Calculated properties

Within r²SCAN on r²SCAN+rVV10 geometries, a freestanding (101)-oriented ZrO<sub>2</sub> thin film 8 cation layers thick, cut from the ferroelectric orthorhombic Pca2_1 phase (polar c axis, coverage of 5 H<sub>2</sub>O per 37 Å² on each face) (remark: not checked against measurements) is found to have a bulk energy of the parent phase with respect to monoclinic P21/c bulk of 50.0 meV per cation.
the gas-phase DEA reaction AsBr<sub>2</sub> + e⁻ → AsBr⁻ + Br was studied in PBE0-D3(BJ)//ωB97X-D3(BJ) (remark: not checked against measurements), where its thermochemical reaction threshold ΔE(0 K) equals 1.34 eV.
A missing oxygen atom in monoclinic hafnium oxide (P2<sub>1</sub>/c, #14) (charge -1, spin 1/2, on the O site with 4 Hf at a mean 2.20 Å, about C1 symmetry, nucleus: O with 3 Hf at 2.04 to 2.12 Å, 5.14 Å from the atom with the most spin) was studied in HSE06, where its oxygen-17 hyperfine interaction tensor eigenvalue closest to zero equals -6.58 MHz, its principal component of A(¹⁷O) with the second-largest magnitude equals -6.63 MHz, its oxygen-17 hyperfine interaction tensor eigenvalue farthest from zero equals -8.53 MHz and its core-polarisation term of the isotropic ¹⁷O HFCC equals 0.31 MHz.
the gas-phase electron-impact dissociative ionization TaF + e⁻ → F⁺ + Ta + 2e⁻ was studied in ωB97M-V//ωB97X-D3(BJ) (remark: not checked against measurements; includes a large, rough spin-orbit shift; an atom's spin-orbit lowering may be too small), where its thermochemical reaction threshold ΔE(0 K) equals 23.34 eV.